Compound & Symmetry & Method & Density of states within about 0.4 eV of the Fermi energy [states/eV per atom] \\
\hline
WV8 & I4/mmm, #139 & GGA-PBEsol & 1.434 \\
Ag7Au2 & P-31m, #162 & r²SCAN & 0.242 \\